- amorphous InGaZnO4 of low density (4.75 g/cm³), Zn atom (neighbours O at 1.82, 1.89 and 2.06 Å; nearest metal Ga at 2.97 Å; 1.95 Å from the defect) at an O vacancy (charge +2; the missing O was bonded to 1 In, 1 Ga and 2 Zn; nearest metals Zn at 2.0 Å, Ga at 2.1 Å, Zn at 2.1 Å, In at 2.9 Å and Zn at 3.1 Å): HSE06 on r²SCAN geometries (remark: such values missed their lab check; a learned potential made the glass; the sign means little, as η is near 1) quadrupole coupling C_Q of ⁶⁷Zn -47.6 MHz, field-gradient asymmetry η 1